DFT results

- GeVO4 (space group I-4), at 300 K: r2SCAN+U frequency below which phonons contribute 50% of κL in 100 nm grains 71 cm⁻¹, frequency below which phonons contribute 90% of κL in 100 nm grains 215 cm⁻¹
- manganese(III) sulphate (space group R-3), at a temperature of 600 K: r2SCAN+U frequency below which phonons contribute 90% of κL in 100 nm grains 203 cm⁻¹
- Tb₂Co(SO₄)₂(TeO₃)₂ (space group P-1), at a temperature of 300 K: r2SCAN+U frequency below which phonons contribute 90% of κL in 100 nm grains 197 cm⁻¹
- Zn₄B₆O₁₂Te (space group I-43m), at a temperature of 300 K: r²SCAN frequency below which phonons contribute 50% of κL in 100 nm grains 128 cm⁻¹, frequency below which phonons contribute 90% of κL in 100 nm grains 606 cm⁻¹
- Co₄B₆O₁₃ (space group I-43m), at a temperature of 600 K: r2SCAN+U frequency below which phonons contribute 50% of κL in 100 nm grains 108 cm⁻¹, frequency below which phonons contribute 90% of κL in 100 nm grains 599 cm⁻¹
- HgPdP₂O₇ (space group C2/c), at a temperature of 300 K: r²SCAN frequency below which phonons contribute 90% of κL in 100 nm grains 306 cm⁻¹
- Zn₄B₆O₁₂Se (space group I-43m), at a temperature of 600 K: r²SCAN frequency below which phonons contribute 50% of κL in 100 nm grains 94 cm⁻¹, frequency below which phonons contribute 90% of κL in 100 nm grains 652 cm⁻¹
- moskvinite KNa₂YSi₆O₁₅, at a temperature of 300 K: r²SCAN frequency below which phonons contribute 50% of κL in 100 nm grains 64 cm⁻¹
- BaSrMgWO₆ (space group F-43m), at a temperature of 300 K: r²SCAN frequency below which phonons contribute 50% of κL in 100 nm grains 135 cm⁻¹, frequency below which phonons contribute 90% of κL in 100 nm grains 379 cm⁻¹
- Sn3W(PO4)6 (space group R3), at 300 K: r²SCAN frequency below which phonons contribute 90% of κL in 100 nm grains 231 cm⁻¹
- garnet-type Ca₃Rh₂Ge₃O₁₂, at a temperature of 300 K: r²SCAN frequency below which phonons contribute 50% of κL in 100 nm grains 87 cm⁻¹, frequency below which phonons contribute 90% of κL in 100 nm grains 204 cm⁻¹
- BaH₂SiP₄O₁₄ (space group P-1), at a temperature of 600 K: r²SCAN frequency below which phonons contribute 50% of κL in 100 nm grains 115 cm⁻¹
- sodium rhenate(VII) (space group I4₁/a), at a temperature of 300 K: r²SCAN frequency below which phonons contribute 90% of κL in 100 nm grains 901 cm⁻¹
- AgCuNiF₆ (space group P-31c), at a temperature of 300 K: r2SCAN+U frequency below which phonons contribute 50% of κL in 100 nm grains 61 cm⁻¹, frequency below which phonons contribute 90% of κL in 100 nm grains 200 cm⁻¹
- NaBaP3O9 (space group P212121), at 600 K: r²SCAN frequency below which phonons contribute 90% of κL in 100 nm grains 956 cm⁻¹
- MgFeP₄O₁₂ (space group C2/c), at a temperature of 600 K: r2SCAN+U frequency below which phonons contribute 50% of κL in 100 nm grains 72 cm⁻¹
- C₄H₄CdN₁₀ (space group Pbcn), at a temperature of 300 K: r2SCAN+rVV10 frequency below which phonons contribute 50% of κL in 100 nm grains 52 cm⁻¹
- Zn₄P₆N₁₂Te (space group I-43m), at a temperature of 600 K: r²SCAN frequency below which phonons contribute 50% of κL in 100 nm grains 120 cm⁻¹, frequency below which phonons contribute 90% of κL in 100 nm grains 509 cm⁻¹
- ZrTa(PO₄)₃ (space group R3c), at a temperature of 300 K: r²SCAN frequency below which phonons contribute 50% of κL in 100 nm grains 83 cm⁻¹, frequency below which phonons contribute 90% of κL in 100 nm grains 248 cm⁻¹
- Dy2Zn(SO4)2(TeO3)2 (space group P-1), at 300 K: r²SCAN frequency below which phonons contribute 90% of κL in 100 nm grains 198 cm⁻¹
- aluminium arsenate (space group I-4), at a temperature of 600 K: r²SCAN frequency below which phonons contribute 50% of κL in 100 nm grains 81 cm⁻¹, frequency below which phonons contribute 90% of κL in 100 nm grains 191 cm⁻¹
- Na₂ZnB₆O₁₁ (space group C2/c), at a temperature of 300 K: r²SCAN frequency below which phonons contribute 50% of κL in 100 nm grains 98 cm⁻¹, frequency below which phonons contribute 90% of κL in 100 nm grains 643 cm⁻¹
- TlZr₂(PO₄)₃ (space group R-3c), at a temperature of 300 K: r²SCAN frequency below which phonons contribute 50% of κL in 100 nm grains 122 cm⁻¹
- titanium(IV) sulfite (space group P2₁/c), at a temperature of 300 K: r2SCAN+U frequency below which phonons contribute 50% of κL in 100 nm grains 93 cm⁻¹
- Ba₂LaRuO₆ (space group R-3), at a temperature of 300 K: r²SCAN frequency below which phonons contribute 50% of κL in 100 nm grains 118 cm⁻¹, frequency below which phonons contribute 90% of κL in 100 nm grains 343 cm⁻¹
- Ca3Al2Ge3O12 (space group Ia-3d), at 600 K: r²SCAN frequency below which phonons contribute 50% of κL in 100 nm grains 85 cm⁻¹, frequency below which phonons contribute 90% of κL in 100 nm grains 220 cm⁻¹
- MgPt₃(SO₄)₆ (space group R3), at a temperature of 300 K: r²SCAN frequency below which phonons contribute 90% of κL in 100 nm grains 141 cm⁻¹
- Ca₄DyO(BO₃)₃ (space group Cm), at a temperature of 300 K: r²SCAN frequency below which phonons contribute 50% of κL in 100 nm grains 90 cm⁻¹, frequency below which phonons contribute 90% of κL in 100 nm grains 287 cm⁻¹
- quadruple perovskite YMn₃Al₄O₁₂, at a temperature of 300 K: r2SCAN+U frequency below which phonons contribute 50% of κL in 100 nm grains 136 cm⁻¹, frequency below which phonons contribute 90% of κL in 100 nm grains 453 cm⁻¹
- bismuth metaphosphate (space group P2₁/c), at a temperature of 600 K: r²SCAN frequency below which phonons contribute 90% of κL in 100 nm grains 778 cm⁻¹
- ekanite (Ca₂ThSi₈O₂₀), at a temperature of 300 K: r²SCAN frequency below which phonons contribute 50% of κL in 100 nm grains 123 cm⁻¹
- KNaAl₂O(AsO₄)₂ (space group Pnma), at a temperature of 300 K: r²SCAN frequency below which phonons contribute 50% of κL in 100 nm grains 254 cm⁻¹